Calculated properties

| Formula | Symmetry | Case | Theory | Remark | Result |
|---|---|---|---|---|---|
| cubic zirconium(IV) carbide | Fm3̄m, No. 225 | Cr dissolved, rich limits from the elemental reference phases or the onset of spontaneous vacancy formation, neglecting secondary compound phases | PBEsol on r2SCAN geometries | not checked against measurements | equilibrium activation energy for diffusion by the interstitial mechanism, relative to its most stable site (Zr-rich limit) 4.63 eV; equilibrium activation energy for diffusion by the interstitial mechanism, relative to its most stable site (C-rich limit) 5.60 eV |
| tetragonal dititanium nitride | P4₂/mnm, No. 136 | Sb dissolved, rich limits from the elemental reference phases or the onset of spontaneous vacancy formation, neglecting secondary compound phases | optB86b-vdW on r2SCAN geometries | not checked against measurements | equilibrium activation energy for diffusion by the interstitial mechanism, relative to its most stable site (Ti-rich limit) 1.96 eV; equilibrium activation energy for diffusion by the interstitial mechanism, relative to its most stable site (N-rich limit) 4.13 eV |
| tetragonal iridium(IV) oxide | P4₂/mnm, No. 136 | Zn dissolved, rich limits from the elemental reference phases or the onset of spontaneous vacancy formation, neglecting secondary compound phases | optB86b-vdW on r2SCAN geometries | not checked against measurements; this route is in doubt | equilibrium activation energy for diffusion by the interstitial mechanism, relative to its most stable site (Ir-rich limit) 3.34 eV; equilibrium activation energy for diffusion by the interstitial mechanism, relative to its most stable site (O-rich limit) 6.18 eV |
| hexagonal zirconium boride | P6/mmm, No. 191 | Cr dissolved, rich limits from the elemental reference phases or the onset of spontaneous vacancy formation, neglecting secondary compound phases | RPBE on r2SCAN geometries | not checked against measurements; may not be converged with the cell's size; this route is in doubt | equilibrium activation energy for diffusion by the interstitial mechanism, relative to its most stable site (Zr-rich limit) 7.16 eV; equilibrium activation energy for diffusion by the interstitial mechanism, relative to its most stable site (B-rich limit) 10.15 eV |
| MoP | P-6m2 | dissolved Ti, rich limits set by the pure elements or spontaneous vacancies, ignoring other compounds | RPBE on r2SCAN geometries | not checked against measurements | equilibrium activation energy for diffusion by the interstitial mechanism, relative to its most stable site (Mo-rich limit) 6.97 eV; equilibrium activation energy for diffusion by the interstitial mechanism, relative to its most stable site (P-rich limit) 8.23 eV |
| hexagonal dipalladium silicide | P6̄2m, No. 189 | Os dissolved, rich limits from the elemental reference phases or the onset of spontaneous vacancy formation, neglecting secondary compound phases | PBEsol on r2SCAN geometries | not checked against measurements; this route is in doubt | equilibrium activation energy for diffusion by the interstitial mechanism, relative to its most stable site (Pd-rich limit) 2.82 eV; equilibrium activation energy for diffusion by the interstitial mechanism, relative to its most stable site (Si-rich limit) 3.96 eV |
| orthorhombic molybdenum hemicarbide | Pbcn, No. 60 | Ge dissolved, rich limits from the elemental reference phases or the onset of spontaneous vacancy formation, neglecting secondary compound phases | RPBE on r2SCAN geometries | not checked against measurements | equilibrium activation energy for diffusion by the interstitial mechanism, relative to its most stable site (Mo-rich limit) 3.09 eV; equilibrium activation energy for diffusion by the interstitial mechanism, relative to its most stable site (C-rich limit) 3.36 eV |
| orthorhombic rhodium monosilicide | Pnma, No. 62 | Zn dissolved, rich limits from the elemental reference phases or the onset of spontaneous vacancy formation, neglecting secondary compound phases | optB86b-vdW on r2SCAN geometries | not checked against measurements | equilibrium activation energy for diffusion by the interstitial mechanism, relative to its most stable site (Rh-rich limit) 2.98 eV; equilibrium activation energy for diffusion by the interstitial mechanism, relative to its most stable site (Si-rich limit) 2.42 eV |